Calculated properties

Task: estimate the ωB97M-V/SMD//B3LYP-D4 with no outer waters result for aqueous [Mn(C6H5O7)(OH)(H2O)4]²⁻ (distorted octahedral, sextet, ligand bound by 1 carboxyl O, protonated at alcohol O; ligand, in any protonation state: citrate).
Answer: Wiberg bond index (WBI) for Mn–O(carboxyl) 0.18, Mn–hydroxido Wiberg BO 0.28, smallest Mn–O(water) Wiberg bond index (WBI) 0.08 and maximum Mn–OH₂ Wiberg bond index 0.15